Calculated properties

HSE06@PBE run on Na3OCl [Pm-3m], -1% biaxial strain in the (111) plane finished: calculated smallest direct gap = 3.701 eV